DFT results

We ran r²SCAN+rVV10 on AsI3 (P-31m) and found that its ⟨q_Bader⟩(As) is 0.65 e and its ⟨q_Bader⟩(I) is -0.22 e. We ran DFT (r2SCAN) on Ga₃In₅Mg₃ (P6̄2m) and found that its imaginary part of the dielectric constant due to interband transitions at 3 eV is 6.4 and its imaginary part of the dielectric constant due to interband transitions at 5 eV is 2.0.